Simulation summary

r2SCAN gives As4 Co3 P4 Rh1 (space group P1) a hole mass (harmonic mean over directions) of 0.319 m_e, a median energy of the optical transitions of 2.967 eV and an energy of mixing from RhAsP and CoAsP in the P21/c structure of 16.15 meV/atom.
vdW-DF2 predicts that Al2 In1 N1 P2 (space group Imm2) (remark: doubtful) has a hole mass (harmonic mean over directions) of 0.321 m_e.
PBEsol gives As1 Li2 Se4 Tl1 (space group I-42m) a hole mass (harmonic mean over directions) of 0.417 m_e, a shear modulus (Hill average) of 12.48 GPa, a Young's modulus (Hill average) of 32.45 GPa, an elastic constant C11 of 53.45 GPa, an elastic constant C12 of 30.07 GPa and an elastic constant C13 of 16.53 GPa.
HSE06 gives TlInAl2Po4 (space group I422) (remark: doubtful: the gap is so narrow that the bands may be inverted) a hole mass (harmonic mean over directions) of 0.343 m_e.
TASK gives SnGe2Si5 (space group I-42m) a hole mass (harmonic mean over directions) of 0.166 m_e and a median energy of the optical transitions of 4.435 eV.
PBEsol+D3(BJ) gives Al1 Ga1 Se1 Te3 Zn1 (space group P1) a hole mass (harmonic mean over directions) of 0.240 m_e.
PBEsol gives Mg5STeSe3 (space group Cm) a hole mass (harmonic mean over directions) of 0.547 m_e and an energy of mixing from Mg5SSe4 and Mg5STe4 in the Imm2 structure of 6.476 meV/atom.
HSE06 gives C1 Ge2 Si2 Sn3 (space group Cm) a hole mass (harmonic mean over directions) of 0.117 m_e.
rVV10 predicts that F8 Ge2 Sn1 (space group C2/m) (remark: doubtful) has a hole mass (harmonic mean over directions) of 1.923 m_e.
r2SCAN predicts that Cd2 Se1 Te2 Zn1 (space group Cmc21) has a hole mass (harmonic mean over directions) of 0.265 m_e.
PBEsol predicts that Ag1 Au1 Cs2 P2 Rb2 (space group C2) has a hole mass (harmonic mean over directions) of 1.814 m_e, a shear modulus (Hill average) of 8.07 GPa, a Young's modulus (Hill average) of 21.46 GPa, a highest zone-centre vibration of the computed cell of 298.0 cm⁻¹, an energy of mixing from CsRbAuP and CsRbAgP in the Ama2 structure of -1.439 meV/atom and a Poisson's ratio (Hill average) of 0.330.
r²SCAN+rVV10 predicts that Ir1 Mg2 Nb1 (space group F-43m) has a hole mass (harmonic mean over directions) of 0.478 m_e.
PBEsol predicts that Ca1 Ge2 N4 Zn1 (space group I-4) has a hole mass (harmonic mean over directions) of 1.718 m_e, a shear modulus (Hill average) of 55.11 GPa, a Young's modulus (Hill average) of 145.9 GPa, an elastic constant C11 of 256.8 GPa, an elastic constant C12 of 101.4 GPa and an elastic constant C13 of 128.6 GPa.
LDA gives Br1 Cl3 Ta1 (space group C2/m) (remark: doubtful: it relaxed to a cell whose proportions differ from the given one's by over 8%) a hole mass (harmonic mean over directions) of 6.872 m_e, a shear modulus (Hill average) of 14.16 GPa, a Young's modulus (Hill average) of 37.25 GPa, a highest zone-centre vibration of the computed cell of 378.5 cm⁻¹ and a Poisson's ratio (Hill average) of 0.316.
AM05 gives Cd3HgGe2Te8 (space group C2) (remark: doubtful) a hole mass (harmonic mean over directions) of 0.306 m_e.
r²SCAN+rVV10 gives Ag1 Au2 C6 Na3 (space group C2/m) a hole mass (harmonic mean over directions) of 0.808 m_e and an energy of mixing from NaAgC2 and NaAuC2 in the P4/mmm structure of -2.436 meV/atom.